1. monoclinic Rb2H2Te [C2/c]: mBEEF volume 31.9 Å^3/atom
2. monoclinic Al2In2N2PAs [Cm]: DFT-PBEsol volume 17.8 Å^3/atom
3. orthorhombic La2AlSi [Amm2]: PET-OMAD-S (machine-learned potential) lowest optical phonon frequency at Γ (imaginary shown as negative) 91.11 cm⁻¹
4. tetragonal RbNa2SbO4 [I-42m], +2% biaxial strain in the (001) plane: r²SCAN+D3(BJ) E_strain 4.079 meV/atom, average in-plane stress (tensile positive) 1.946 GPa
5. Cs2MoCl5 [P4/mmm]: PBEsol+SOC (remark: not the ground state) highest spin moment of any atom 2.385 μB, maximum absolute site-resolved orbital moment m_orb 0.067 μB
6. Na2SrPbBr6 [R3]: r²SCAN+SOC formation energy per atom -1.83 eV/atom
7. CoSi [Pnma], +0.5% uniaxial strain along [010]: DFT-PBEsol lowest optical phonon frequency at Γ (imaginary shown as negative) 144.1 cm⁻¹
8. tetragonal HfPtPdZn [I-4m2]: PET-OMat-S (machine-learned potential) lowest optical phonon frequency at Γ (imaginary shown as negative) 102.2 cm⁻¹
9. orthorhombic ScAlGe [Cmcm]: DFT-r2SCAN D(E) averaged from about 0.2 eV below to about 0.2 eV above EF 0.287 states/eV per atom, polarization-averaged intraband plasma energy 4.056 eV, mean ρ0 × λ over crystal directions 19.58 10⁻¹⁶ Ω m²
10. Sc3VO4Cl4 [Fmm2]: HSE12 (remark: doubtful) conduction-band effective mass 4.36 m_0
11. tetragonal Ba2SrNAs [P4/mmm]: PET-MAD-S 1.6+D3(BJ) (machine-learned potential) incompressibility 47 GPa
12. tetragonal Hf3Si [I4/mmm]: N12 volume 18.9 Å^3/atom
13. NaLi2SbBr6 [R-3], on the lattice of NaLi2AsBr6: DFT-PBEsol calculated direct gap Eg,dir 3.077 eV
14. monoclinic Ag2CuAl [P2/m]: HISS volume 15.6 Å^3/atom
15. rhombohedral MgZrN2 [R-3m]: DFT-PBEsol volume 11.3 Å^3/atom
16. monoclinic Fe2CoPt6Ni3 [C2/m]: DFT-PBEsol incompressibility 245 GPa